First-principles data

| Formula | Space group | Case | Theory | Remark | Highest phonon wavenumber at q = 0 (without LO–TO splitting) [cm⁻¹] |
|---|---|---|---|---|---|
| Ti3TaIn2 | No. 123 | at a pressure of 2.5 GPa | HSE06 hybrid DFT | without LO-TO splitting | 262 |
| Ga2Al4P3As3 | No. 156 | - | r2SCAN meta-GGA | without LO-TO splitting | 462 |
| Cd3Zn4S6Se | No. 160 | - | r2SCAN meta-GGA | without LO-TO splitting | 339 |
| InAl2P2As | I-4m2 | -2.4% uniaxial strain along [110] | GGA-PBEsol | without LO-TO splitting | 424 |